Calculations on N_i point defect near the SiO2-on-Si3N4 interface (depth of 1.2 Å in amorphous SiO2 from interface 1, 1 N neighbor(s) in charge state +3, 3 Si neighbor(s) in charge state -3) with HSE06 (remark: one site in one model; one charge is only metastable; its rebonding leaves an atom further out short of a bond; not converged with the cell's size; this method missed its lab check; includes rebonding) yield a vertical level above valence band of amorphous Si3N4 (charge +3 to +2) of 2.07 eV, a relaxation energy after the vertical transition (charge +3 to +2) of 3.02 eV and a mass-weighted displacement ΔQ between the charge states (+3/+2) of 4.1 amu^½ Å.